Relaxed structures from a DFT study of the gas-phase abstraction Nb(CH3O)5 + OH → Nb(CH3O)4(HCHO) + H2O

They can include metastable forms and fragments. Learned potentials proposed many of the starting structures.

The products' complex (5 C, 16 H, 1 Nb and 6 O atoms, doublet), relaxed in ωB97X-D3(BJ):
28
pbc="F F F"
Nb 0.097 0.485 0.272
C -2.886 1.258 -0.121
H -3.378 0.283 -0.281
H -3.556 1.901 0.474
H -2.716 1.732 -1.104
O -1.668 1.096 0.549
C 0.534 1.331 -2.608
H 1.457 0.741 -2.721
H 0.23 2.023 -3.406
H -0.65 -0.36 -2.256
O 0.139 1.629 -1.375
C 2.251 1.435 2.173
H 2.997 0.981 1.498
H 2.164 0.813 3.08
H 2.587 2.443 2.462
O 0.998 1.528 1.532
C 2.05 -1.718 -0.72
H 1.529 -2.443 -0.067
H 1.841 -1.968 -1.779
H 3.137 -1.828 -0.565
O 1.649 -0.415 -0.423
C -1.479 -1.703 1.676
H -1.268 -2.477 2.434
H -2.035 -2.176 0.845
H -2.129 -0.932 2.125
O -0.271 -1.148 1.222
O -0.991 -0.809 -1.451
H -0.632 -1.705 -1.469

The reactants' complex (5 C, 16 H, 1 Nb and 6 O atoms, doublet), relaxed in ωB97X-D3(BJ):
28
pbc="F F F"
Nb 0.072 -0.473 0.095
C 0.03 -0.311 -2.871
H -0.642 -0.126 -3.728
H 0.294 -1.385 -2.871
H 0.961 0.262 -3.032
O -0.617 0.07 -1.678
C -0.977 2.677 0.03
H -1.751 2.306 0.734
H -1.37 2.378 -0.967
H -0.822 3.765 0.103
O 0.169 1.957 0.233
C -0.315 0.356 3.064
H -1.401 0.428 2.882
H -0.142 -0.264 3.96
H 0.09 1.365 3.259
O 0.322 -0.223 1.959
C -0.741 -3.342 0.557
H -0.665 -4.273 -0.029
H -0.369 -3.532 1.578
H -1.798 -3.034 0.618
O 0.035 -2.338 -0.059
C 2.794 0.825 -0.839
H 2.337 1.602 -1.478
H 3.22 1.318 0.051
H 3.611 0.341 -1.401
O 1.848 -0.131 -0.458
O -1.82 -0.144 0.544
H -2.354 -0.073 -0.256
